DFT results

PET-MAD-S 1.6 (machine-learned potential) predicts that HfVRe [Imma] (remark: without LO-TO splitting) has a highest zone-center phonon frequency of 299 cm-1.
GGA-PBEsol predicts that CaAg₂GeO₄ [I4̄2m] (remark: without LO-TO splitting) has a highest zone-center phonon frequency of 707 cm-1.
PET-OMat-S (machine-learned potential) gives TiSiC2 [P3m1] (+1% biaxial strain in the (0001) plane) a volume of 12.0 Å³/atom.
GGA-PBEsol predicts that NaAgCl₂ [P3̄m1] (remark: doubtful: it includes the strain energy of another functional's geometry) has an energy relative to the P3m1 order of -2.915 meV/atom.